## HfPtTe4 [P2/m], on the lattice of MoPtTe4
DFT-LDA results
average DOS within approximately ±0.2 eV of the Fermi level: 0.429 states/eV per atom

## LaBiAl2O6 [P4/nbm]
DFT-LDA results
harmonic mean of the directional hole effective masses: 1.019 m0

## WMoO6 [Imma], under 3 GPa
r2SCAN meta-GGA results
longest Mo bond length in the first coordination shell: 1.889 Å
ΔV/V0: -2.108 %

## PdAuSn2 [P-3m1], under uniaxial strain of +1% in the [0001] direction
GGA-PBEsol results
calculated electronic band gap: 0.0 eV

## NaLiTiCoO4 [Cm], +3% shear, axes [001] and [010]
SevenNet-l3i5 (machine-learned potential) results
total energy per atom referenced to zero strain: 1.168 meV/atom
shear stress τ: 1.319 GPa

## magnesium dichloride [P42/mnm], (001) plane strained biaxially by +2%
GGA-PBEsol results
CBM effective mass: 0.37 m0

## distrontium rhodate [I4/mmm]
DFT-LDA results
average DOS within approximately ±0.2 eV of the Fermi level: 0.583 states/eV per atom
spin polarisation near the Fermi level: -13.03 %
maximum local spin moment: 0.306 Bohr magnetons

## MgCdCu2O4 [R3m]
GGA-PBEsol results
formation energy per atom: -1.1 eV per atom

## CdHgSeTe [P3m1]
MACE-MPA-0 (machine-learned potential) results
C44: 10.93 GPa
polycrystalline Poisson's ratio ν (Hill average): 0.343
polycrystalline longitudinal sound velocity: 2.882 km s⁻¹
vt (polycrystal): 1.410 km s⁻¹
Debye temperature ΘD from the average sound velocity: 145.9 K

## SiGe [Cm], at 2 GPa
GGA-PBE results
average volume per atom: 22 Å³ per atom

## ScSbO4 [I41/amd]
GGA-PBEsol results
Debye temperature ΘD from the average sound velocity: 385.4 K

## In2NAs [P3m1]
DFT-LDA results
average DOS within approximately ±0.2 eV of the Fermi level: 0.186 states/eV per atom
⟨vF⟩: 3.905 10⁵ m/s

## WMo7 [P2/m]
PET-MAD-S 1.6 (machine-learned potential) results
formation energy per atom: 0.0 eV per atom

## RuCoSi4 [R-3m]
r2SCAN meta-GGA results
lattice constant a: 3.716 Å
c: 20.56 Å
ρ: 5.517 g/cm3
average nearest-neighbour interatomic distance: 2.304 Å
shortest Ru–neighbor distance in the first coordination shell: 2.448 Å
longest Ru bond length in the first coordination shell: 2.556 Å

## Ni3Cu3Sn2 [R-3m], at 7.5 GPa
r2SCAN meta-GGA results
average DOS within approximately ±0.2 eV of the Fermi level: 0.393 states/eV per atom

## Ge5Sn3 [P3m1], -2.4% uniaxial strain along [0001]
GFN1-xTB (tight binding) results
average volume per atom: 27 Å³ per atom

## TaMoSi2 [R-3m]
GGA-PBE results
formation energy per atom: 0.1 eV per atom

## w-boron nitride [P63mc]
DFT-LDA results
CBM effective mass: 0.41 m0

## CuGaW2O8 [P2], +1.5% biaxial strain in the (010) plane, other dimensions held
GGA-PBE results
remark: doubtful
harmonic mean of the directional hole effective masses: 3.483 m0

## B2NP [R3m]
GFN1-xTB (tight binding) results
CBM effective mass: 0.70 m0

## In2GaAlN4 [P3m1], P3m1 order with 30% unlike pairs
PBE+D3(BJ) results
calculated electronic band gap: 0.6 eV

## Al4PAs3 [Pmm2]
RPBE results
average volume per atom: 23 Å³ per atom

## La3Zn [Pm-3m]
GGA-PBEsol results
formation energy per atom: -0.1 eV per atom

## MgPb3Zn2Te6 [P3m1]
GGA-PBEsol results
calculated electronic band gap: 0.4 eV